Simulation summary

Ziman's formula (on r2SCAN's electron-phonon coupling, with PBEsol's spin-orbit correction) gives tetragonal La$_{2}$SbO (P4/nmm) a relative increase in electron-phonon resistivity with temperature at room temperature in r²SCAN (spin-orbit correction included, if any) of 0.363 % per K.

Ziman's formula (on r2SCAN's electron-phonon coupling, with PBEsol's spin-orbit correction) gives tetragonal RbAgSn (I4/mmm) a relative increase in electron-phonon resistivity with temperature at room temperature in r²SCAN (spin-orbit correction included, if any) of 0.339 % per K.

Ziman's formula (on r2SCAN's electron-phonon coupling, with PBEsol's spin-orbit correction) predicts that monoclinic AgSbTe (C2/m) has a relative increase in electron-phonon resistivity with temperature at room temperature in r²SCAN (spin-orbit correction included, if any) of 0.340 % per K.

Ziman's formula (on r2SCAN's electron-phonon coupling, with PBEsol's spin-orbit correction) predicts that orthorhombic Hf$_{3}$GeN (Cmcm) has a relative increase in electron-phonon resistivity with temperature at room temperature in r²SCAN (spin-orbit correction included, if any) of 0.383 % per K.

Ziman's formula (on r2SCAN's electron-phonon coupling, with PBEsol's spin-orbit correction) predicts that tetragonal Hf$_{3}$Sn (I4/mmm) has a relative increase in electron-phonon resistivity with temperature at room temperature in r²SCAN (spin-orbit correction included, if any) of 0.348 % per K.

Ziman's formula (on r2SCAN's electron-phonon coupling, with PBEsol's spin-orbit correction) gives tetragonal Hf$_{3}$Tc$_{2}$Tl (P4/mmm) a relative increase in electron-phonon resistivity with temperature at room temperature in r²SCAN (spin-orbit correction included, if any) of 0.357 % per K.

Ziman's formula (on r2SCAN's electron-phonon coupling, with PBEsol's spin-orbit correction) predicts that BaAuSn (Imm2) has a relative increase in electron-phonon resistivity with temperature at room temperature in r²SCAN (spin-orbit correction included, if any) of 0.343 % per K.

Ziman's formula (on r2SCAN's electron-phonon coupling, with PBEsol's spin-orbit correction) gives BaPd2Sn (Pmmn) a relative increase in electron-phonon resistivity with temperature at room temperature in r²SCAN (spin-orbit correction included, if any) of 0.342 % per K.

Ziman's formula (on r2SCAN's electron-phonon coupling, with PBEsol's spin-orbit correction) predicts that monoclinic Ti$_{4}$TaC$_{4}$ (C2/m) (spin-orbit: if heavy) has a relative increase in electron-phonon resistivity with temperature at room temperature in r²SCAN (spin-orbit correction included, if any) of 0.494 % per K.

Ziman's formula (on r2SCAN's electron-phonon coupling, with PBEsol's spin-orbit correction) predicts that tetragonal Mg$_{7}$Au$_{2}$In (I4/mmm) has a relative increase in electron-phonon resistivity with temperature at room temperature in r²SCAN (spin-orbit correction included, if any) of 0.363 % per K.

Ziman's formula (on r2SCAN's electron-phonon coupling, with PBEsol's spin-orbit correction) predicts that rhombohedral Sc$_{3}$Te$_{2}$S$_{2}$ (R$\bar{3}$m) (spin-orbit: if heavy) has a relative increase in electron-phonon resistivity with temperature at room temperature in r²SCAN (spin-orbit correction included, if any) of 0.371 % per K.

Ziman's formula (on r2SCAN's electron-phonon coupling, with PBEsol's spin-orbit correction) predicts that orthorhombic NaHgIn$_{4}$ (Cmmm) has a relative increase in electron-phonon resistivity with temperature at room temperature in r²SCAN (spin-orbit correction included, if any) of 0.337 % per K.